First-principles data

* NbSn4S8Se2 (space group P-3m1), Cl substituting for Se, 1 in 6: PBEsol+DMFT long-time d-shell moment in the paramagnet (maximum over sites) 0.354 Bohr magnetons, largest instantaneous d-shell magnetic moment 1.700 Bohr magnetons
* CrF6Sr (space group R-3m, No. 166), (11-20) surface, 3.6-Å-thick slab: PBEsol+SOC conduction band minimum below the vacuum level 6.68 eV
* AlOTi3 (space group Cmcm, No. 63): PBEsol+DMFT theoretical electronic band gap 0.00 eV
* wolframite-type FeMoO4 (space group P2/c, No. 13), (001) surface, 4.9-Å-thick slab: HISS theoretical electronic band gap 3.55 eV